First-principles data

crystal & space group & system & method & remark & result & lab value \\
\hline
Pb3SSe2 & Immm & - & DFT-PBEsol & - & shear modulus (Hill average) 30.86 GPa; Young's modulus (Hill average) 78.14 GPa; Poisson's ratio (Hill average) 0.266; longitudinal speed of sound in a polycrystal 3.443 km/s; transverse speed of sound in a polycrystal 1.944 km/s & - \\
MnFePd$_{3}$Pt$_{3}$ & P2/m & - & MACE-MPA-0 (machine-learned potential) & - & volume 15 Å³ per atom & - \\
PdAuBi$_{8}$ & C222 & - & PET-OMat-S (machine-learned potential) & - & formation energy 0.0 eV per atom & - \\
wurtzite indium monophosphide & P6$_{3}$mc & - & GFN1-xTB (tight binding) & - & elastic constant C44 20.33 GPa; Poisson's ratio (Hill average) 0.332; Vickers hardness (empirical estimate) 3.860 GPa; longitudinal speed of sound in a polycrystal 4.739 km/s; transverse speed of sound in a polycrystal 2.375 km/s; elastic Debye temperature 265.3 K & InP (F-43m): microindentation hardness = 4.3 GPa (300 K), longitudinal speed of sound = 5.13 km/s, transverse speed of sound = 3.08 km/s; InP (zincblende, F-43m): Poisson's ratio = 0.369 (300 K, stress and strain within {111} plane; derived from measured elastic constants, ultrasonic wave velocity), Debye temperature = 321 K (0 K) \\
FeNiB & Amm2 & +0.5% uniaxial strain along [001] & MACE-MPA-0 (machine-learned potential) & - & volume 9 Å³ per atom & - \\
Sn2SSe & P4/mmm & on the lattice of Cd2SSe & DFT-PBE & - & mean distance to the nearest neighbour 2.814 Å; mean distance from the Sn site to its 6 nearest neighbours 2.815 Å & - \\
LiSbS$_{2}$ & I4$_{1}$/amd & - & DFT-PBEsol & - & volume 20 Å³ per atom & - \\
Hf$_{2}$SeTe$_{3}$ & P3m1 & - & PBE+D3(BJ) & - & density 8.133 g/cm³; mean distance to the nearest neighbour 2.819 Å; lattice constant a 3.792 Å; lattice constant c 13.43 Å; mean distance from the Hf site to its 6 nearest neighbours 2.838 Å & - \\
Ge$_{3}$SiO$_{8}$ & R$\bar{3}$ & +1.2% biaxial strain in the (0001) plane & r2SCAN+D3(BJ) & - & electron effective mass 0.22 electron masses & - \\
paraelectric lithium metaniobate & R$\bar{3}$c & at 5 GPa & DFT-PBEsol & - & calculated band gap 2.6 eV & LiNbO3 (R3c) at ambient pressure: band gap = 4.0 eV (approximate) \\
Zn$_{2}$SeTe & R$\bar{3}$m & - & DFT-r2SCAN & - & formation energy -0.4 eV per atom & - \\
Ga$_{7}$AlAs$_{8}$ & Cm & +1% biaxial strain in the (100) plane & HSE06@PBE & - & calculated smallest direct gap 0.745 eV & - \\
Hf$_{2}$ZrVSe$_{8}$ & P$\bar{3}$m1 & - & RPBE & - & calculated band gap 0.0 eV & - \\
MgZnO2 & P3m1 & -3% biaxial strain in the (10-10) plane & DFT-PBEsol & without LO-TO splitting & highest zone-center phonon 672 cm⁻¹ & - \\
Mg2SnGeO6 & Cm & -0.5% biaxial strain in the (100) plane & DFT-PBEsol & - & energy relative to the unstrained cell 0.444 meV/atom; mean in-plane stress, positive in tension -1.001 GPa & - \\
YSc$_{2}$InN$_{4}$ & Pmm2 & -2% biaxial strain in the (001) plane & WC & - & electron effective mass 0.24 electron masses & - \\
Co2FeAl3O8 & R-3m & - & PBE+U & - & lattice constant a 5.809 Å; lattice constant c 14.49 Å & - \\
PtNi3Si4 & Pm & +1.5% biaxial strain in the (001) plane & DFT-r2SCAN & - & volume 13 Å³ per atom & - \\
MnB$_{2}$ (manganese diboride) & P6/mmm & +0.8% biaxial strain in the (0001) plane & DFT-PBEsol & - & density of states within about 0.4 eV of the Fermi level 0.256 states/eV per atom; largest spin moment on one atom 2.130 μB; energy relative to the unstrained cell 1.875 meV/atom; mean in-plane stress, positive in tension 5.181 GPa & unstrained MnB2 (P6/mmm): ordered moment = 2.6 μB (for Mn, 77 K) \\
InAlN2 & Pmn21 & +3% biaxial strain in the (001) plane & DFT-PBE & - & longest distance from In to its first shell of neighbours 2.237 Å; strain normal to the (001) plane -2.220 % & - \\
NaPdGa$_{8}$ & C2/m & - & rVV10 & doubtful & density of states within about 0.2 eV of the Fermi level 0.301 states/eV per atom & - \\
HfGe$_{2}$TiO$_{8}$ & Pmm2 & - & SevenNet-l3i5 (machine-learned potential) & doubtful: it relaxed to a cell whose proportions differ from the given one's by over 8% & formation energy -2.3 eV per atom & - \\
Ba$_{2}$ZrTiO$_{6}$ & P4mm & started as P4mm & DFT-HSE06 & - & calculated smallest direct gap 3.913 eV & - \\
Ge$_{2}$C & Imm2 & - & DFT-r2SCAN & - & density of states within about 0.2 eV of the Fermi level 0.033 states/eV per atom & - \\